monoclinic TbNdBr5 (P21/m) / r2SCAN+rVV10 shifted to the HSE06 gap (remark: 4f levels left out) / computed offset of the absorption onset above the band gap: 0.20 eV / lowest photon energy with direct absorption coefficient α_dir ≥ 10 μm⁻¹: 1.75 eV / direct-transition absorption coefficient α(589 nm): 7.3 per μm / ideal solar conversion efficiency of a 0.5 micron thick PV cell without phonon-assisted absorption: 23.5 %
tetragonal K2RbCsOI2 (I4mm) / r2SCAN+rVV10 shifted to the HSE06 gap / computed offset of the absorption onset above the band gap: 0.16 eV / lowest photon energy with direct absorption coefficient α_dir ≥ 10 μm⁻¹: 4.42 eV / direct-transition absorption coefficient α(589 nm): 0.00 per μm / ideal solar conversion efficiency of a 0.5 micron thick PV cell without phonon-assisted absorption: 7.3 %
tetragonal OsCs2Cl4F2 (I4/mmm) / r2SCAN+rVV10 shifted to the HSE06 gap / computed offset of the absorption onset above the band gap: 1.13 eV / lowest photon energy with direct absorption coefficient α_dir ≥ 10 μm⁻¹: 4.89 eV / direct-transition absorption coefficient α(589 nm): 0.00 per μm / ideal solar conversion efficiency of a 0.5 micron thick PV cell without phonon-assisted absorption: 1.1 %
monoclinic MgCeNa2S4 (P2/m) / r2SCAN shifted to the HSE06 gap / computed offset of the absorption onset above the band gap: 0.13 eV / lowest photon energy with direct absorption coefficient α_dir ≥ 10 μm⁻¹: 2.59 eV / direct-transition absorption coefficient α(589 nm): 0.00 per μm / ideal solar conversion efficiency of a 0.5 micron thick PV cell without phonon-assisted absorption: 13.7 %
orthorhombic YbH2 (Pnma) / r2SCAN shifted to the HSE06 gap / computed offset of the absorption onset above the band gap: 0.11 eV / lowest photon energy with direct absorption coefficient α_dir ≥ 10 μm⁻¹: 2.01 eV / direct-transition absorption coefficient α(589 nm): 17 per μm / ideal solar conversion efficiency of a 0.5 micron thick PV cell without phonon-assisted absorption: 22.5 %
triclinic C30H22N8O2 (P-1) / r2SCAN+rVV10 shifted to the HSE06 gap / computed offset of the absorption onset above the band gap: 0.04 eV / lowest photon energy with direct absorption coefficient α_dir ≥ 10 μm⁻¹: 2.60 eV / direct-transition absorption coefficient α(589 nm): 0.00 per μm / ideal solar conversion efficiency of a 0.5 micron thick PV cell without phonon-assisted absorption: 11.2 %
Y2HgOsO8 (Cmmm) / r2SCAN shifted to the HSE06 gap / computed offset of the absorption onset above the band gap: 0.17 eV / lowest photon energy with direct absorption coefficient α_dir ≥ 10 μm⁻¹: 1.74 eV / ideal solar conversion efficiency of a 0.5 micron thick PV cell without phonon-assisted absorption: 27.5 %
monoclinic GaLaBaSe4 (P21/m) / r2SCAN+rVV10 shifted to the HSE06 gap / computed offset of the absorption onset above the band gap: 0.99 eV / lowest photon energy with direct absorption coefficient α_dir ≥ 10 μm⁻¹: 3.42 eV / direct-transition absorption coefficient α(589 nm): 0.00 per μm / ideal solar conversion efficiency of a 0.5 micron thick PV cell without phonon-assisted absorption: 4.2 %
K2MnGeTe4 (I-42m) / r2SCAN+rVV10 shifted to the HSE06 gap / computed offset of the absorption onset above the band gap: 0.49 eV / lowest photon energy with direct absorption coefficient α_dir ≥ 10 μm⁻¹: 2.17 eV / direct-transition absorption coefficient α(589 nm): 6.5 per μm / ideal solar conversion efficiency of a 0.5 micron thick PV cell without phonon-assisted absorption: 20.2 %
Ba4Bi2S (I4/mmm) / r2SCAN shifted to the HSE06 gap + SOC / computed offset of the absorption onset above the band gap: 0.12 eV / lowest photon energy with direct absorption coefficient α_dir ≥ 10 μm⁻¹: 1.22 eV / direct-transition absorption coefficient α(589 nm): 30 per μm / ideal solar conversion efficiency of a 0.5 micron thick PV cell without phonon-assisted absorption: 17.7 %
rhombohedral Ba2AsBr (R-3m) / r2SCAN+rVV10 shifted to the HSE06 gap / computed offset of the absorption onset above the band gap: 0.01 eV / lowest photon energy with direct absorption coefficient α_dir ≥ 10 μm⁻¹: 2.47 eV / direct-transition absorption coefficient α(589 nm): 7.1 per μm / ideal solar conversion efficiency of a 0.5 micron thick PV cell without phonon-assisted absorption: 26.8 %
Tl2PmTbSe4 (P2/m) / r2SCAN+rVV10 shifted to the HSE06 gap (remark: 4f levels left out) / computed offset of the absorption onset above the band gap: 1.11 eV / lowest photon energy with direct absorption coefficient α_dir ≥ 10 μm⁻¹: 3.48 eV / direct-transition absorption coefficient α(589 nm): 0.016 per μm / ideal solar conversion efficiency of a 0.5 micron thick PV cell without phonon-assisted absorption: 5.0 %
AuS2O6F2 (P-1) / r2SCAN+rVV10 shifted to the HSE06 gap / computed offset of the absorption onset above the band gap: 0.07 eV / lowest photon energy with direct absorption coefficient α_dir ≥ 10 μm⁻¹: 2.66 eV / direct-transition absorption coefficient α(589 nm): 0.00 per μm / ideal solar conversion efficiency of a 0.5 micron thick PV cell without phonon-assisted absorption: 2.9 %
triclinic C18H15ClN4O2 (P-1) / r2SCAN+rVV10 shifted to the HSE06 gap / computed offset of the absorption onset above the band gap: 0.03 eV / lowest photon energy with direct absorption coefficient α_dir ≥ 10 μm⁻¹: 2.29 eV / direct-transition absorption coefficient α(589 nm): 0.00 per μm / ideal solar conversion efficiency of a 0.5 micron thick PV cell without phonon-assisted absorption: 18.5 %
monoclinic NpCe2K3N6 (C2/m) / r2SCAN shifted to the HSE06 gap / computed offset of the absorption onset above the band gap: 0.37 eV / lowest photon energy with direct absorption coefficient α_dir ≥ 10 μm⁻¹: 3.03 eV / direct-transition absorption coefficient α(589 nm): 0.00 per μm / ideal solar conversion efficiency of a 0.5 micron thick PV cell without phonon-assisted absorption: 6.8 %
monoclinic SnCdAg2Se3S (Cm) / r2SCAN+rVV10 shifted to the HSE06 gap / computed offset of the absorption onset above the band gap: 0.04 eV / lowest photon energy with direct absorption coefficient α_dir ≥ 10 μm⁻¹: 2.10 eV / direct-transition absorption coefficient α(589 nm): 10 per μm / ideal solar conversion efficiency of a 0.5 micron thick PV cell without phonon-assisted absorption: 25.5 %